Computed values

| formula | symmetry | functional | formation energy [eV/atom] | lab value |
|---|---|---|---|---|
| triclinic C6H18N16O6 | P-1 | r2SCAN+rVV10 | -0.25 | - |
| orthorhombic SrYCuSeS2 | Cmcm | r2SCAN | -1.89 | - |
| tetragonal Rb2SrP4O12 | I-4 | r2SCAN | -2.60 | - |
| tetragonal CrCo2ZnC | P4/mmm | r2SCAN | 0.08 | - |
| rhombohedral Hf2ZrTaCo8 | R3m | r2SCAN | -0.20 | - |
| Hg2CuTi-type Fe2CrGa | - | r2SCAN | 0.00 | - |
| orthorhombic ordered Sr0.5Ca0.5VO3 | Pmc21 | r2SCAN+U | -2.93 | - |
| monoclinic CsVOBr4 | C2 | r2SCAN+rVV10 | -1.53 | - |
| BaPd3In2 | P6/mmm | r2SCAN | -0.69 | - |
| tetragonal NbCr2B2 | I4/mmm | r2SCAN | -0.39 | - |
| MnRh5Cu2 | I4/mmm | r2SCAN | -0.06 | - |
| RaAg4S3 | Cmcm | r2SCAN | -0.67 | - |
| TaFeIrGa | F-43m | r2SCAN | -0.44 | - |
| monoclinic Na2SnO3 | C2/m | r2SCAN | -1.93 | Na2SnO3 (phase not stated): formation enthalpy -276 kcal/mol (298 K) |
| monoclinic Y6Ag2C | P21/c | r2SCAN | -0.29 | - |
| HfV4S8 | P63/mmc | r2SCAN | -1.25 | - |